First-principles data

Y4Te3S4 (C2/m, No. 12); DFT-r2SCAN (remark: doubtful); reciprocal of the direction-averaged inverse hole effective mass: 0.607 m_e
Cd3Zn2Se3Te2 (Cm, No. 8), -0.75% uniaxial deformation along [100]; DFT-PBEsol; reciprocal of the direction-averaged inverse hole effective mass: 0.409 m_e; strain energy per atom: 0.326 meV/atom; uniaxial tensile stress (negative in compression): -0.447 GPa
half-Heusler TiNiPb; DFT-PBEsol; reciprocal of the direction-averaged inverse hole effective mass: 0.823 m_e; modulus of rigidity (Hill average): 59.96 GPa; Hill Young's modulus E_H: 155.3 GPa; second-order elastic constant C11: 216.4 GPa; second-order elastic constant C12: 81.16 GPa
RbHg2ScTe4 (I222); rev-vdW-DF2; reciprocal of the direction-averaged inverse hole effective mass: 1.123 m_e
Al2SSe2 (Cc), -0.5% uniaxial strain along [001]; DFT-PBEsol (remark: doubtful); reciprocal of the direction-averaged inverse hole effective mass: 0.734 m_e
C2H7N3O2 (P-1), at 2 GPa; r2SCAN+rVV10; reciprocal of the direction-averaged inverse hole effective mass: 2.908 m_e
YAlCO (R-3m, No. 166), -1.6% uniaxial deformation along [11-20]; DFT-PBEsol; reciprocal of the direction-averaged inverse hole effective mass: 0.420 m_e; strain energy per atom: 2.966 meV/atom; uniaxial tensile stress (negative in compression): -4.436 GPa
CH3N3O2Se (P-1, No. 2), same cell size and shape as CH3N3O2S; TM (remark: doubtful); reciprocal of the direction-averaged inverse hole effective mass: 3.745 m_e